* Bi$_2$In$_2$Se$_5$ (P$\bar{3}$m1): HSE06 with spin-orbit coupling band gap by HSE06 with spin-orbit coupling 0.14 eV, inversion energy by HSE06 (negative if inverted) 0.14 eV
* PbBiO2I (I4mm): HSE06 with spin-orbit coupling band gap by HSE06 with spin-orbit coupling 2.08 eV
* La$_2$Mg$_6$Sn$_3$ (P$\bar{6}$2m): HSE06 with spin-orbit coupling band gap by HSE06 with spin-orbit coupling 0.00 eV, inversion energy by HSE06 (negative if inverted) -1.24 eV
* Si$_2$BP (I$\bar{4}$2d): HSE06 with spin-orbit coupling band gap by HSE06 with spin-orbit coupling 0.93 eV, inversion energy by HSE06 (negative if inverted) 0.96 eV